| Compound | Space group | Functional | Result |
|---|---|---|---|
| LiInO2 (lithium indate) | Cmmm, no. 65 | PBE | static dielectric constant 7.8 |
| cubic elpasolite Cs2KYF6 | - | LDA | lowest optical phonon at the zone centre (negative if imaginary) -69.05 cm⁻¹; mean electronic relative permittivity 2.342; long-wavelength refractive index (mean over directions) 1.530; birefringence (extraordinary less ordinary index) 0.000 |